Computed values

one N atom replacing one O atom in amorphous Ga-Zn oxide (Ga:Zn atomic ratio 1:5), at an O site originally bonded to Ga at 1.82 Å, Zn at 1.96 Å, Zn at 2.02 Å, Zn at 2.38 Å by r²SCAN (remark: a learned potential made the glass; not checked against measurements, and a related check on crystals missed; one site in one model) -> charge-state transition level (+/−) referenced to the VBM 0.37 eV
gas-phase negative ion formation via e⁻ + CHF₂I → CHF₂⁻ + I by PBE0-D3(BJ)//ωB97X-D3(BJ) (remark: not checked against measurements) -> 0 K thermochemical limit for the reaction 1.72 eV
gas-phase reaction MoO2Cl2 + C6H5OH → MoO2(OC6H5)Cl + HCl, second reactant: a molecular model of a phenolic hydroxyl; surface modeled: an oxidised carbon mask, or a resist by ωB97X-D3(BJ) -> ΔS‡(298 K, 1 bar) relative to separated reactants on the singlet surface -173.8 J/(mol K), ZPE(TS) − ΣZPE(isolated reactants) for the singlet path -11.7 kJ mol⁻¹
the aqueous cleavage of the Si-Ge bond of SiH2(OH)-Ge(SiH3)3 (a cluster model of SiGe) by HF2⁻, 3 further explicit waters, etchant at 1 mol/L, associative path by PBE0-D3(BJ)/SMD//B3LYP-D4 (remark: this method missed its lab check; no saddle was found, so a constrained structure stands in for it) -> Gibbs free energy change at 25 °C from the separated reactants to transition state 1 (Si-F bond-forming step) 67.9 kJ mol⁻¹
amorphous SiO₂ after drying, with 1.4 free OH/nm² and exposed, strained Si centers, O atom (in C7H6O; bonded to C, and to Si of the surface) of reacted benzaldehyde (inserted into a surface Si-O bond), coverage 0.69 per nm² by r²SCAN on r²SCAN+rVV10 geometries (remark: one small patch, and a learned potential made the glass; the surface is metastable, as it has a lower form; other products may be lower) -> ground-state Bader charge of O -1.38 e, O Bader charge (core-hole state, incl. hole charge) -0.78 e, Bader electrons gained by the adsorbate upon core-hole creation (overestimates the charge transfer) 0.24
4H-CSi in P6₃mc, hexagonal, F-on-C substitution, 4H polytype, hexagonal (h) C site, neutral, 1 unpaired electron, F relaxed off the site by GGA-PBEsol (remark: from a small supercell, whose images affect the defect strongly; rough, as an atom is too loosely held to be harmonic) -> k_stretch(F–Si) for the Si closest to F among those adjacent to it or to its initial site 8.5 eV/Å², F–Si stretching force constant for the 2nd nearest Si atom among the neighbors of F and of its initial site -2.2 eV/Å², radial force constant for the 3rd to 4th shortest F–Si contacts (counting Si atoms neighbouring F or its unrelaxed site) 1.7 eV/Å²
interstitial N at the coincidence interface of tetragonal MoSi2(110) with bcc Ta(110), one solute atom per 1.06 nm², matched at 3:7 surface cells, rotated by 24.7°, Ta strained by 1.4% and -3.1% by r²SCAN (remark: this method missed its lab check; an idealized interface, with no sites tried inside the Ta; the conductor would break within itself first) -> Rice-Wang change in work of separation per solute atom, solute on the MoSi₂ fracture surface (negative if embrittling) 0.74 eV, change in work of separation per unit area, solute on the MoSi₂ fracture surface 0.11 J m⁻²
F⁻-induced Si–C bond scission in SiF₃–CH₃ (low-k SiCOH cluster model) in aqueous solution, 1 further explicit water, etchant at 1 mol/L, associative path by DLPNO-CCSD(T)/CBS//B3LYP-D4 plus ωB97M-V/SMD solvation (remark: this method missed its lab check; with so few waters the separated reactants lie too high, so the etchant seems too reactive) -> Gibbs free energy barrier at 25 °C (largest rise from the reactants or any preceding minimum) 139.9 kJ mol⁻¹, per-bond log10 TST rate (rate in s⁻¹) for 1 M etchant at T = 25 °C -11.7